quaternary Heusler MnFeCoGa (space group F-43m); r2SCAN; absorption of a small sphere in water (400 to 700 nm): 12 μm²/μm³; absorption of a small sphere in water (700 to 1350 nm): 4.1 μm²/μm³
AgIrCa2N (space group P4/mmm); r2SCAN; absorption of a small sphere in water (400 to 700 nm): 23 μm²/μm³; absorption of a small sphere in water (700 to 1350 nm): 7.0 μm²/μm³